DFT results

With r²SCAN, we obtain for IrMn2S4 [No. 91] a per-axis rms displacement of Mn atoms from equilibrium at 298 K of 0.092 angstrom, a per-axis rms displacement of Ir atoms from equilibrium at 298 K of 0.069 angstrom and a per-axis rms displacement of S atoms from equilibrium at 298 K of 0.085 angstrom.

With r²SCAN+rVV10, we obtain for TaSe2 (tantalum(IV) selenide) [No. 166] a per-axis rms displacement of Ta atoms from equilibrium at 298 K of 0.082 angstrom and a per-axis rms displacement of Se atoms from equilibrium at 298 K of 0.080 angstrom.

With r²SCAN+U, we obtain for NiO6PtSr3 [No. 167] a per-axis rms displacement of Sr atoms from equilibrium at 298 K of 0.075 angstrom, a per-axis rms displacement of Ni atoms from equilibrium at 298 K of 0.083 angstrom, a per-axis rms displacement of Pt atoms from equilibrium at 298 K of 0.054 angstrom and a per-axis rms displacement of O atoms from equilibrium at 298 K of 0.084 angstrom.

With r²SCAN, we obtain for ZrTi3N4 [Cmmm] a per-axis rms displacement of Zr atoms from equilibrium at 298 K of 0.051 angstrom, a per-axis rms displacement of Ti atoms from equilibrium at 298 K of 0.063 angstrom and a per-axis rms displacement of N atoms from equilibrium at 298 K of 0.060 angstrom.

Calculations on L12 NbRu3 with r²SCAN yield a per-axis rms displacement of Nb atoms from equilibrium at 298 K of 0.069 angstrom and a per-axis rms displacement of Ru atoms from equilibrium at 298 K of 0.062 angstrom.

With r²SCAN, we obtain for CaO6PtSr3 [No. 167] a per-axis rms displacement of Sr atoms from equilibrium at 298 K of 0.076 angstrom, a per-axis rms displacement of Ca atoms from equilibrium at 298 K of 0.072 angstrom, a per-axis rms displacement of Pt atoms from equilibrium at 298 K of 0.054 angstrom and a per-axis rms displacement of O atoms from equilibrium at 298 K of 0.082 angstrom.

Calculations on CuO3Y [No. 57] with r²SCAN yield a per-axis rms displacement of Y atoms from equilibrium at 298 K of 0.065 angstrom, a per-axis rms displacement of Cu atoms from equilibrium at 298 K of 0.064 angstrom and a per-axis rms displacement of O atoms from equilibrium at 298 K of 0.077 angstrom.

Calculations on As4Ca3In2 [No. 58] with r²SCAN+rVV10 yield a per-axis rms displacement of Ca atoms from equilibrium at 298 K of 0.111 angstrom, a per-axis rms displacement of In atoms from equilibrium at 298 K of 0.097 angstrom and a per-axis rms displacement of As atoms from equilibrium at 298 K of 0.095 angstrom.

Calculations on GeK2Se3 [No. 2] with r²SCAN+rVV10 yield a per-axis rms displacement of K atoms from equilibrium at 298 K of 0.180 angstrom, a per-axis rms displacement of Ge atoms from equilibrium at 298 K of 0.134 angstrom and a per-axis rms displacement of Se atoms from equilibrium at 298 K of 0.159 angstrom.

Calculations on K2WBr6 [I4/m] with r²SCAN+U+rVV10 yield a per-axis rms displacement of K atoms from equilibrium at 298 K of 0.202 angstrom, a per-axis rms displacement of W atoms from equilibrium at 298 K of 0.130 angstrom and a per-axis rms displacement of Br atoms from equilibrium at 298 K of 0.165 angstrom.

Calculations on PtGeS [Pca21] with r²SCAN yield a per-axis rms displacement of Pt atoms from equilibrium at 298 K of 0.056 angstrom, a per-axis rms displacement of Ge atoms from equilibrium at 298 K of 0.062 angstrom and a per-axis rms displacement of S atoms from equilibrium at 298 K of 0.063 angstrom.

Calculations on Ba4STe3 [No. 47] with r²SCAN+rVV10 yield a per-axis rms displacement of Ba atoms from equilibrium at 298 K of 0.119 angstrom, a per-axis rms displacement of Te atoms from equilibrium at 298 K of 0.110 angstrom and a per-axis rms displacement of S atoms from equilibrium at 298 K of 0.128 angstrom.

With r²SCAN, we obtain for CPV2 MAX phase a per-axis rms displacement of V atoms from equilibrium at 298 K of 0.054 angstrom, a per-axis rms displacement of C atoms from equilibrium at 298 K of 0.059 angstrom and a per-axis rms displacement of P atoms from equilibrium at 298 K of 0.056 angstrom.

Calculations on GaIrMnO6 [No. 15] with r²SCAN+U yield a per-axis rms displacement of Mn atoms from equilibrium at 298 K of 0.065 angstrom, a per-axis rms displacement of Ga atoms from equilibrium at 298 K of 0.068 angstrom, a per-axis rms displacement of Ir atoms from equilibrium at 298 K of 0.053 angstrom and a per-axis rms displacement of O atoms from equilibrium at 298 K of 0.072 angstrom.

With r²SCAN+rVV10, we obtain for Ag2CdI4 (silver tetraiodocadmate) [No. 121] a per-axis rms displacement of Ag atoms from equilibrium at 298 K of 0.233 angstrom, a per-axis rms displacement of Cd atoms from equilibrium at 298 K of 0.197 angstrom and a per-axis rms displacement of I atoms from equilibrium at 298 K of 0.189 angstrom.

With r²SCAN+U, we obtain for ErMnO3 (erbium manganite) [No. 62] a per-axis rms displacement of Er atoms from equilibrium at 298 K of 0.066 angstrom, a per-axis rms displacement of Mn atoms from equilibrium at 298 K of 0.062 angstrom and a per-axis rms displacement of O atoms from equilibrium at 298 K of 0.075 angstrom.

Calculations on Al2O6SiZn [No. 15] with r²SCAN yield a per-axis rms displacement of Zn atoms from equilibrium at 298 K of 0.103 angstrom, a per-axis rms displacement of Al atoms from equilibrium at 298 K of 0.078 angstrom, a per-axis rms displacement of Si atoms from equilibrium at 298 K of 0.076 angstrom and a per-axis rms displacement of O atoms from equilibrium at 298 K of 0.104 angstrom.

Calculations on GeMg6O8 [No. 225] with r²SCAN yield a per-axis rms displacement of Mg atoms from equilibrium at 298 K of 0.066 angstrom, a per-axis rms displacement of Ge atoms from equilibrium at 298 K of 0.051 angstrom and a per-axis rms displacement of O atoms from equilibrium at 298 K of 0.063 angstrom.

Calculations on Ti3ZnN [Cmcm] with r²SCAN yield a per-axis rms displacement of Ti atoms from equilibrium at 298 K of 0.064 angstrom, a per-axis rms displacement of Zn atoms from equilibrium at 298 K of 0.076 angstrom and a per-axis rms displacement of N atoms from equilibrium at 298 K of 0.064 angstrom.

Calculations on CaIrSn2 [No. 63] with r²SCAN yield a per-axis rms displacement of Ca atoms from equilibrium at 298 K of 0.098 angstrom, a per-axis rms displacement of Ir atoms from equilibrium at 298 K of 0.077 angstrom and a per-axis rms displacement of Sn atoms from equilibrium at 298 K of 0.081 angstrom.

With r²SCAN, we obtain for Rb2Se2O7 [C2/c] a per-axis rms displacement of Rb atoms from equilibrium at 298 K of 0.162 angstrom, a per-axis rms displacement of Se atoms from equilibrium at 298 K of 0.136 angstrom and a per-axis rms displacement of O atoms from equilibrium at 298 K of 0.185 angstrom.

Calculations on La3O10Re2 [No. 12] with r²SCAN yield a per-axis rms displacement of La atoms from equilibrium at 298 K of 0.080 angstrom, a per-axis rms displacement of Re atoms from equilibrium at 298 K of 0.060 angstrom and a per-axis rms displacement of O atoms from equilibrium at 298 K of 0.088 angstrom.

Calculations on BaS4Sr3 [No. 123] with r²SCAN+rVV10 yield a per-axis rms displacement of Ba atoms from equilibrium at 298 K of 0.090 angstrom, a per-axis rms displacement of Sr atoms from equilibrium at 298 K of 0.096 angstrom and a per-axis rms displacement of S atoms from equilibrium at 298 K of 0.098 angstrom.

With r²SCAN, we obtain for Sr2(NO3)(OH)3 [P-62m] a per-axis rms displacement of Sr atoms from equilibrium at 298 K of 0.105 angstrom, a per-axis rms displacement of N atoms from equilibrium at 298 K of 0.113 angstrom, a per-axis rms displacement of H atoms from equilibrium at 298 K of 0.194 angstrom and a per-axis rms displacement of O atoms from equilibrium at 298 K of 0.155 angstrom.

Calculations on TbNiGa2 [Cmcm] with r²SCAN yield a per-axis rms displacement of Tb atoms from equilibrium at 298 K of 0.080 angstrom, a per-axis rms displacement of Ni atoms from equilibrium at 298 K of 0.081 angstrom and a per-axis rms displacement of Ga atoms from equilibrium at 298 K of 0.086 angstrom.

With r²SCAN, we obtain for Ni4SiTb [No. 65] a per-axis rms displacement of Tb atoms from equilibrium at 298 K of 0.075 angstrom, a per-axis rms displacement of Ni atoms from equilibrium at 298 K of 0.073 angstrom and a per-axis rms displacement of Si atoms from equilibrium at 298 K of 0.070 angstrom.

With r²SCAN+rVV10, we obtain for Cu2SO4 (dicopper sulfate) [No. 70] a per-axis rms displacement of Cu atoms from equilibrium at 298 K of 0.133 angstrom, a per-axis rms displacement of S atoms from equilibrium at 298 K of 0.094 angstrom and a per-axis rms displacement of O atoms from equilibrium at 298 K of 0.131 angstrom.

With r²SCAN+U, we obtain for Ba2Co(AsO4)2 [P-1] a per-axis rms displacement of Ba atoms from equilibrium at 298 K of 0.099 angstrom, a per-axis rms displacement of Co atoms from equilibrium at 298 K of 0.094 angstrom, a per-axis rms displacement of As atoms from equilibrium at 298 K of 0.084 angstrom and a per-axis rms displacement of O atoms from equilibrium at 298 K of 0.113 angstrom.

With r²SCAN, we obtain for La2O9W2 [No. 2] a per-axis rms displacement of La atoms from equilibrium at 298 K of 0.081 angstrom, a per-axis rms displacement of W atoms from equilibrium at 298 K of 0.066 angstrom and a per-axis rms displacement of O atoms from equilibrium at 298 K of 0.096 angstrom.

With r²SCAN, we obtain for BaCuF7Mg [No. 14] a per-axis rms displacement of Ba atoms from equilibrium at 298 K of 0.093 angstrom, a per-axis rms displacement of Cu atoms from equilibrium at 298 K of 0.076 angstrom, a per-axis rms displacement of Mg atoms from equilibrium at 298 K of 0.085 angstrom and a per-axis rms displacement of F atoms from equilibrium at 298 K of 0.104 angstrom.

With r²SCAN, we obtain for Y6CrSi2S14 [P1] a per-axis rms displacement of Y atoms from equilibrium at 298 K of 0.089 angstrom, a per-axis rms displacement of Cr atoms from equilibrium at 298 K of 0.096 angstrom, a per-axis rms displacement of Si atoms from equilibrium at 298 K of 0.080 angstrom and a per-axis rms displacement of S atoms from equilibrium at 298 K of 0.088 angstrom.

With r²SCAN, we obtain for HfSiO4 (hafnium(IV) silicate) [No. 141] a per-axis rms displacement of Hf atoms from equilibrium at 298 K of 0.050 angstrom, a per-axis rms displacement of Si atoms from equilibrium at 298 K of 0.053 angstrom and a per-axis rms displacement of O atoms from equilibrium at 298 K of 0.071 angstrom.